First-principles data

crystal	case	method	remark	result
the reaction Ru(CH2CHCHCH2)(PhEt)* → Ru(cyclo[C(CHCH3)CHCHCHCHCH])(CH2CHCHCH2)* + H* on Ru(0001) precovered with 1.3 PhEt per nm²	1.59 nm² cell, PhEt: ethylbenzene	r2SCAN+rVV10//rev-vdW-DF2	the same calculation in rev-vdW-DF2 missed its lab check on clean surfaces' barriers	reaction barrier measured from the adsorbed reactant 0.40 eV; ETS − E(gas-phase reactant) -2.62 eV; ΔΔE_TS (covered − clean, each vs. gas phase) 0.83 eV
BHCl2* → BHCl* + Cl* on Mo(111)	-	r2SCAN+rVV10//rev-vdW-DF2	the same calculation in rev-vdW-DF2 missed its lab check; a reactant or product has no intact minimum; further bonds break past the saddle	reaction barrier measured from the adsorbed reactant 0.11 eV; ETS − E(gas-phase reactant) -2.67 eV